{"formula": "Pt3Te2", "sg": "I4/mmm", "xc": "PBE", "remark": "doubtful: it includes the strain energy of another functional's geometry", "heat of formation [eV per atom]": -0.08}
{"formula": "Mn3Pt", "sg": "P63/mmc", "case": "(0001) facet, 4.0 Å thick film", "xc": "LDA", "remark": "doubtful", "mean distance to the closest neighbouring atom [angstrom]": 2.291, "distance between the top and bottom atomic planes of the slab [angstrom]": 1.962, "minimum atomic pair distance r_min [angstrom]": 2.223}
{"formula": "In2Sb2Te3Se3", "case": "sheet", "xc": "LAK", "remark": "doubtful: it includes the strain energy of another functional's geometry", "enthalpy of mixing from the two-dimensional end members InSbTe3 and InSbSe3 of the same structure type [meV per atom]": 20.98}
{"formula": "MnTe2Zn", "sg": "P-3m1", "case": "(10-10) facet, 7.1 Å thick film", "xc": "MACE-MPA-0 (machine-learned potential)", "surface energy [J/m2]": 0.17}
{"formula": "hcp Pd", "sg": "P63/mmc", "case": "(0001) facet, 13.7 Å thick film", "experiment": "Pd (fcc, Fm-3m): work function = 5.12 eV", "xc": "r²SCAN", "electron work function [eV]": 5.26}
{"formula": "AsCa2Rb2Sb", "sg": "P4mm", "case": "neutral native rubidium interstitial (Rb_i), in-plane strain: +1.5% biaxial, plane: (001), cell size: 24 atoms, μ_i = μ_i(pure element)", "xc": "PBEsol", "energy of formation [eV]": 1.22}
{"formula": "Ba2OTe", "sg": "C2/m", "case": "at a (11-20) biaxial strain of +0.75%, indices referred to the ordered structure's axes", "xc": "PBE", "unit-cell edge length a [angstrom]": 7.649, "unit-cell parameter b [angstrom]": 4.336, "length of lattice vector c [angstrom]": 7.971}
{"formula": "As2MoV", "sg": "P-3m1", "case": "(10-10) facet, 5.7 Å thick film", "xc": "LDA", "electron work function [eV]": 4.95}
{"formula": "Ga4N3P", "sg": "P3m1", "case": "silicon at the phosphorus position (Si_P), 1 out of 4", "xc": "PBE", "unit-cell edge length a [angstrom]": 3.347, "length of lattice vector c [angstrom]": 11.36, "mean dopant–neighbour distance over the 4 closest atoms [angstrom]": 2.323, "ΔV_atom/V_atom [%]": -0.053}
{"formula": "GeO8Si3", "sg": "C2/m", "case": "nitrogen at the oxygen position (N_O) (site 1 of 3), 1 out of 24", "xc": "PBE0", "remark": "doubtful", "theoretical widest gap in the density of states around E_F [eV]": 3.657}
{"formula": "O5Ta2", "sg": "Pmmn", "case": "(010) facet, 6.6 Å thick film", "experiment": "O5Ta2 (phase not stated): electron affinity = 3.2 eV", "xc": "r²SCAN", "CBM depth below vacuum [eV]": 3.45}
{"formula": "LuO4Ta", "sg": "Pc", "case": "(010) facet, 10.1 Å thick film", "xc": "r²SCAN", "CBM depth below vacuum [eV]": 3.46}
{"formula": "Cd4HgTe5", "sg": "Imm2", "case": "(100) facet, 6.9 Å thick film", "xc": "PBE", "remark": "doubtful: it includes the strain energy of another functional's geometry", "surface energy [J/m2]": 0.27}
{"formula": "As2GePb", "sg": "Cm", "case": "sheet, 1L", "xc": "r²SCAN", "remark": "doubtful", "CBM depth below vacuum [eV]": 4.28}
{"formula": "Ca3Ag3AsP2", "sg": "P3", "case": "neutral P vacancy (next to 3 Ag and 6 Ca), 27-atom cell, from the pure elements", "xc": "r²SCAN", "energy of formation [eV]": 3.71}
{"formula": "AlAs4Ga3", "sg": "P3m1", "case": "(11-20) facet, 4.0 Å thick film", "xc": "LDA", "ionization energy [eV]": 5.62}
{"formula": "NiSi2Ti", "sg": "P4/mmm", "case": "neutral vacant silicon site (Va_Si), 32-atom supercell, referenced to the pure elements", "xc": "PET-OMat-S (machine-learned potential)", "energy of formation [eV]": 0.70}
{"formula": "CaLiMg2", "sg": "P4/mmm", "xc": "PBEsol", "remark": "doubtful", "average DOS within approximately ±0.2 eV of the Fermi level [states/eV per atom]": 0.564}
{"formula": "In2SeTe", "sg": "P4/mmm", "case": "(110) facet, 6.1 Å thick film", "xc": "PBE", "surface energy [J/m2]": 0.09}
{"formula": "Cl3CsLi2", "sg": "Cmcm", "case": "cadmium at the lithium position (Cd_Li), 1 out of 8", "xc": "AM05", "total spin moment m_s of the cell [Bohr magnetons]": 1, "largest atomic spin magnetic moment [Bohr magnetons]": 0.277}
{"formula": "Si8Ti3Zr", "sg": "C222", "xc": "PBEsol", "average DOS within approximately ±0.4 eV of the Fermi level [states/eV per atom]": 0.355}
{"formula": "natrite (CNa2O3)", "case": "aluminum at the carbon position (Al_C), 1 out of 8", "xc": "r2SCAN+rVV10", "total spin moment m_s of the cell [Bohr magnetons]": 0.994, "largest atomic spin magnetic moment [Bohr magnetons]": 0.127}
{"formula": "AlGaP2", "sg": "P3m1", "case": "(11-20) facet, 3.9 Å thick film", "xc": "PBE", "CBM depth below vacuum [eV]": 3.77}
{"formula": "NbGe2", "sg": "P6222", "xc": "MACE-MPA-0 (machine-learned potential)", "atomic volume [A^3/atom]": 16.3}